Computed values

* ordered Sr0.75Ca0.25FeO3 in Amm2, K at the Sr position (site 3 of 3), site fraction 1/6: DFT-r2SCAN electronic density of states near the Fermi level (within about 0.4 eV) 0.162 states/eV per atom, electron spin polarization in an energy window around EF -3.87 %, largest local spin magnetic moment μ_spin 3.195 μB
* HfNb2Si2, (100) film, about 10 Å thick (on the ordered crystal's own axes), with Zr for the outermost Nb: DFT-r2SCAN workfunction 3.65 eV
* TaW3S7Te in P1, neutral S vacancy (site 4 of 7), pure-element reservoirs, 24-atom supercell: r2SCAN+D3(BJ) defect formation energy 3.49 eV
* HfTi2SnS8 in P3m1, neutral S vacancy (site 6 of 8), simulation box of 36 atoms: r2SCAN+D3(BJ) (remark: doubtful: the moment doesn't fit the electron count, so bands are partly filled on this k-mesh) net spin magnetisation per cell 1.728 μB, largest local spin magnetic moment μ_spin 0.564 μB
* SrMg2Ag in Cmcm, (0 0 1) facet, 12.6-Å-thick slab: DFT-PBEsol workfunction 3.31 eV
* Ca5LaN4 in C2/m, (0 1 0) facet, 3.6-Å-thick slab: DFT-r2SCAN workfunction 2.22 eV
* W2TiMoTe8 in Pmm2, neutral Cu in an interstitial position, simulation box of 24 atoms: r2SCAN+rVV10 greatest distance moved by any host atom 0.228 Å
* Mg4La2IrRh in Amm2, (0 1 0) facet, 10.4-Å-thick slab: r2SCAN+SOC workfunction 3.15 eV
* TiNbSi4 in F222: DFT-PBEsol unit-cell edge length a 4.782 Å, unit cell dimension b 8.254 Å, lattice parameter c 8.571 Å, density ρ 4.970 g/cm3, mean nearest-neighbour distance 2.533 Å, shortest interatomic distance 2.517 Å
* ordered PbS0.2Te0.8 in C2/m, Bi at the Pb position (next to 6 Te), site fraction 1/15: revTPSS (remark: doubtful: the cells may differ in a second way, such as a distortion that only some of them made, so their differences needn't come from the stated change) calculated widest band gap in the vicinity of the Fermi level 0.683 eV
* ordered W0.5Mo0.5SSe in P2/m, 2D form, 2-layer stack: HSE06+D3 E_vac − E_VBM 5.14 eV
* MgCdZn2Se4 in Cm, (010) surface, 10.3 Å film: DFT (LDA) calculated smallest valence-to-conduction band gap at the same k-point 1.620 eV
* Mg5Rh4In in P4/mmm: PET-OMat-S (machine-learned potential) lowest zone-center optical phonon frequency (negative if imaginary) 54.20 1/cm
* β-Ga2O3 in C2/m, Ni substituting for Ga (6-fold site), 25% Ni: DFT-PBEsol net spin magnetisation per cell 1 μB, largest local spin magnetic moment μ_spin 0.758 μB
* ordered Ag3In0.5Al0.5 in R-3: DFT (LDA) electronic density of states near the Fermi level (within about 0.4 eV) 0.268 states/eV per atom
* Nb2Mn3Al in P6_3/mmc: DFT-HSE06 (remark: doubtful) V/N 16.5 Å3/atom
* ordered Hf0.5Zr0.5Au in P4mm, neutral O in an interstitial position, pure-element reservoirs, 32-atom supercell: DFT-PBEsol defect formation energy -4.85 eV
* Pb2CdSeTe2 in P3m1, (11-20) facet, 8.7-Å-thick slab: DFT-PBEsol calculated smallest valence-to-conduction band gap at the same k-point 1.148 eV
* Ta3Nb2Fe in Cmmm, (1 0 0) facet, 9.0-Å-thick slab: PBEsol+DMFT calculated band gap 0.00 eV
* In3GaSe4 in P-1, Cd substituting for In (site 3 of 3), 1 in 12: HSE06+D3(BJ) calculated widest band gap in the vicinity of the Fermi level 0.547 eV, calculated gap between the highest occupied and lowest unoccupied levels 0.000 eV
* ordered TiVGe0.5Si0.5 in P4mm, Nb at the vanadium position, site fraction 1/8: r2SCAN+SOC electronic density of states near the Fermi level (within about 0.4 eV) 0.552 states/eV per atom
* Rh2Co in P-3m1, (10-10) facet, 4.6-Å-thick slab: r2SCAN+rVV10 net spin moment 1.37 μB per atom
* Au4GeSb3 in Pm-3m, neutral antisite Ge on the Au sublattice (next to 6 Sb), pure-element reservoirs, 32-atom supercell: DFT-r2SCAN (remark: doubtful) defect formation energy 0.32 eV
* Ni3Sn-type UPt3, (0001) facet, 9.9-Å-thick slab: DFT-PBEsol surface formation energy 1.50 J m⁻²